compound  symmetry  case  method  phonon-limited in-plane resistivity ρab at 300 K [uOhm cm]  phonon resistivity ρph parallel to c at T = 300 K [uOhm cm]  EPC constant λ  average distance an electron travels between collisions at 300 K [nm]
V2CSn  P63/mmc  on the lattice of V2CGe  DFT-r2SCAN  21.02  36.39  0.521  5.181
HfMoP  P-62m  on the lattice of HfTiP  DFT-r2SCAN  66.82  54.67  0.281  5.433
Rh3Sn  P63/mmc  -  DFT-r2SCAN  43.84  21.23  0.571  4.292
La2Rh3Ni  R-3m  -  DFT-r2SCAN  30.15  35.14  0.274  5.998
AgRuSr2N  P4/mmm, #123  -  DFT-r2SCAN  37.10  3.979  0.169  16.94
Nb2WSi2  P4/mbm, #127  -  DFT-r2SCAN  33.95  51.90  0.573  3.981
TiHfBS  P63mc, #186  -  DFT-r2SCAN  18.84  120.0  0.350  5.720
WNi2Cu  P4/mmm  -  DFT-r2SCAN  9.387  9.491  0.227  10.97